Calculated properties

DFT (r2SCAN) gives CeHf2N4 [Pnma] a volume of 12.8 Å³/atom. G0W0 with spin-orbit coupling predicts that wurtz-stannite SnCdLi₂S₄ has a theoretical bandgap energy of 3.65 eV. Measurements on it find an optical gap of 3.26 eV (diffuse-reflectance spectroscopy). band alignment (HSE06, as a correction to r2SCAN) gives the SnZrO₄(100) surface [Cmmm] a ΔEc relative to InP (HSE06) of -0.43 eV, a hole barrier height Φh from InP (HSE06) of 2.97 eV and a limiting band-offset barrier for carriers from InP at the most stable face (HSE06) of -0.43 eV. DFT (r2SCAN) predicts that ZnPdZr₆ [Pm3̄] has a volume of 20.6 Å³/atom. DFT (r2SCAN) gives Li3Y2Rh4 [P-3m1] a theoretical bandgap energy of 0.00 eV. r2SCAN+rVV10 gives BaPtSn3 [Cmmm] a ΔHf of -0.67 eV per atom. r2SCAN+rVV10 predicts that AlZnSbTe [R3m] has an equilibrium morphology flatness of 1. hybrid DFT (HSE06) predicts that CuYBaS₃ [Cmcm] has a theoretical min. direct gap of 2.36 eV. r2SCAN+rVV10 predicts that LaI₂F [P6₃/mmc] has a theoretical bandgap energy of 2.99 eV. G0W0 with the Bethe-Salpeter equation (from r2SCAN) gives cadmium metaarsenate [P3̄1m] a lowest zero-momentum exciton energy EX (G0W0/BSE) of 5.08 eV and a theoretical exciton binding energy Eb accounted for in the optical band gap of 0.30 eV. r2SCAN+rVV10 predicts that Sr2(CN2)F2 [P-3m1] has a volume of 16.6 Å³/atom. r2SCAN's bands with HSE06's correction to the gap (with spin-orbit coupling) gives In3AlO6 [R-3] (temperature: 300, carriers: electrons, doping: 19) a theoretical band gap in the presence of spin-orbit coupling of 3.34 eV.